First-principles data

RuRh3Ba8O16 (space group I4/mmm) was studied in r²SCAN, where its principal EFG component V_zz at the Ru site equals -5.37 ×10²¹ V/m², its EFG asymmetry (Ru) equals 0.00, its magnitude of e²qQ/h at the Ru site equals 59.8 MHz and its highest ν_NQR(Ru) equals 17.9 MHz. VMgKCl6 (space group C2/c) was studied in r2SCAN+U+rVV10, where its nearest-neighbour V–Cl distance equals 2.38 Å, its nearest-neighbour Mg–Cl distance equals 2.48 Å and its nearest-neighbour K–Cl distance equals 3.07 Å. bismuth tungsten oxide (space group P4_2/mnm) was studied in r2SCAN shifted to the HSE06 gap, where its refractive index n (λ → ∞) equals 2.60, its high-frequency dielectric constant ε_∞ equals 6.77, its n at 589 nm equals 2.86, its long-wavelength Δn equals 0.341, its double refraction for 589 nm light equals 0.483 and its direct absorption onset at α = 1 μm⁻¹ equals 2.74 eV. Bi3Au2 (space group P2_1/m) was studied in r2SCAN+rVV10, where its real permittivity ε′ at 633 nm equals -16 and its imaginary relative permittivity (2nk) at 633 nm equals 20.